Sr₅O₄ (Pmmn, No. 59) by DFT-r2SCAN → volume per atom 20.8 A^3/atom